compound; method; remark; result
a single Ni adatom at a B step (with a triangular microfacet) of Os(0001); PBEsol; the same calculation in r2SCAN+rVV10 missed its lab check on barriers; "upper-terrace surface diffusion activation energy, hop mechanism 0.358 eV; hopping activation energy along the base of the step 0.559 eV; step-descent barrier by hopping, from the upper step edge 0.467 eV; saddle-point energy for hopping down the step relative to the terrace-diffusion saddle point 0.152 eV"
a single Ag adatom at an A step (with a square microfacet) of Hf(0001); PBEsol; the same calculation in r2SCAN+rVV10 missed its lab check on barriers; "upper-terrace surface diffusion activation energy, hop mechanism 0.135 eV; hopping activation energy along the base of the step 0.311 eV; step-descent barrier by hopping, from the upper step edge 0.580 eV; saddle-point energy for hopping down the step relative to the terrace-diffusion saddle point 0.599 eV; exchange barrier for interlayer transport down the step, measured from the upper-edge site 0.966 eV; Ehrlich-Schwoebel (ES) barrier, exchange mechanism, as descent saddle minus terrace saddle 0.985 eV"
single Ir adatom at a close-packed step on vicinal Pt(100); r2SCAN+rVV10; "this method missed its lab check on barriers; the adatom is metastable, as it's lower once it enters or rearranges the surface; functionals disagree on its spin"; "upper-terrace surface diffusion activation energy, hop mechanism 1.420 eV; hopping activation energy along the base of the step 0.971 eV; step-descent barrier by hopping, from the upper step edge 1.360 eV; saddle-point energy for hopping down the step relative to the terrace-diffusion saddle point -0.016 eV; exchange barrier for interlayer transport down the step, measured from the upper-edge site 0.484 eV; Ehrlich-Schwoebel (ES) barrier, exchange mechanism, as descent saddle minus terrace saddle -0.892 eV"
single Fe adatom at a close-packed step on vicinal Au(100); r2SCAN+rVV10; this method missed its lab check on barriers; "upper-terrace surface diffusion activation energy, hop mechanism 0.923 eV; hopping activation energy along the base of the step 0.536 eV; step-descent barrier by hopping, from the upper step edge 1.135 eV; saddle-point energy for hopping down the step relative to the terrace-diffusion saddle point 0.243 eV; exchange barrier for interlayer transport down the step, measured from the upper-edge site 0.267 eV; Ehrlich-Schwoebel (ES) barrier, exchange mechanism, as descent saddle minus terrace saddle -0.625 eV"
single Zr adatom at a close-packed step on vicinal Ir(100); r2SCAN+rVV10; this method missed its lab check on barriers; "upper-terrace surface diffusion activation energy, hop mechanism 1.010 eV; hopping activation energy along the base of the step 0.676 eV; step-descent barrier by hopping, from the upper step edge 1.789 eV; saddle-point energy for hopping down the step relative to the terrace-diffusion saddle point 0.988 eV; exchange barrier for interlayer transport down the step, measured from the upper-edge site 1.514 eV; Ehrlich-Schwoebel (ES) barrier, exchange mechanism, as descent saddle minus terrace saddle 0.714 eV"
individual Ta adatom at the Rh(111) B-step with triangular microfacets; RPBE; "the same calculation in r2SCAN+rVV10 missed its lab check on barriers; the adatom is metastable, as it's lower once it enters or rearranges the surface; it may sink or react before it hops"; "upper-terrace surface diffusion activation energy, hop mechanism 0.386 eV; hopping activation energy along the base of the step 0.429 eV; step-descent barrier by hopping, from the upper step edge 0.820 eV; saddle-point energy for hopping down the step relative to the terrace-diffusion saddle point 0.926 eV; exchange barrier for interlayer transport down the step, measured from the upper-edge site 0.048 eV; Ehrlich-Schwoebel (ES) barrier, exchange mechanism, as descent saddle minus terrace saddle 0.154 eV"
a single Rh adatom at an A step (with a square microfacet) of Re(0001); RPBE; the same calculation in r2SCAN+rVV10 missed its lab check on barriers; "upper-terrace surface diffusion activation energy, hop mechanism 0.509 eV; hopping activation energy along the base of the step 1.063 eV; step-descent barrier by hopping, from the upper step edge 0.761 eV; saddle-point energy for hopping down the step relative to the terrace-diffusion saddle point 0.076 eV; exchange barrier for interlayer transport down the step, measured from the upper-edge site 0.866 eV; Ehrlich-Schwoebel (ES) barrier, exchange mechanism, as descent saddle minus terrace saddle 0.180 eV"